Simulation summary

| compound | space group | system | method | remark | result |
|---|---|---|---|---|---|
| rhombohedral Sb2Te3 | R-3m | sheet, 1 layer | r²SCAN+D3(BJ) | - | electron effective mass 0.11 m₀ |
| Ta2CuPtAl4 | Cmmm | - | LAK | - | electronic density of states near the Fermi level (within about 0.4 eV) 0.864 states/eV per atom |
| NaSbO₂ | C2/c | neutral Na-site vacancy, 32-atom cell | r²SCAN | - | average outward relaxation of the first-neighbor shell around the defect 0.133 Å; maximum host-atom displacement 0.303 Å |
| LaYAlGaO6 | R3 | neutral Y vacancy, 40-atom cell | PBE | - | M_tot per cell 2.925 Bohr magnetons; highest spin magnetic moment among all atomic sites 0.287 Bohr magnetons |
| MoB4 | Immm | Zn substituting for B, 1 in 20 | PBEsol | - | lattice constant a 2.955 Å; b-axis length 5.047 Å; c-axis length 5.828 Å; mean dopant–neighbour distance over the 4 closest atoms 2.099 Å; relative change in volume per atom 3.731 % |
| rutile VO2 | P42/mnm | (001) surface, 4.2 Å film | HSE06 | doubtful: this k-mesh is coarse for a metal | conduction band minimum below the vacuum level 4.62 eV |
| delafossite CoPtO₂(11-20) slab | - | 5.7 Å film | PBE | - | average nearest-neighbour interatomic distance 1.897 Å; slab thickness between the outermost nuclei 4.257 Å; minimum distance between any two atoms 1.860 Å |
| marcasite-type RuSb₂(100) slab | - | 15.0 Å film | PBE | - | average nearest-neighbour interatomic distance 2.613 Å; slab thickness between the outermost nuclei 14.26 Å; minimum distance between any two atoms 2.559 Å |
| ZnPb₅Te₆ | C2/m | - | GFN1-xTB (tight binding) | - | average volume per atom 29.6 Å³/atom |
| MoP | P-6m2 | (11-20) surface, 9.6 Å film | r²SCAN | - | WF 4.59 eV |
| As | - | (11-20) film, about 10 Å thick, with P for the outermost As | PBE | doubtful | WF 4.97 eV |
| TaBiBa₂O₆(010) slab | C2/m | 12.2 Å film | PBE | - | conduction band minimum below the vacuum level 2.62 eV |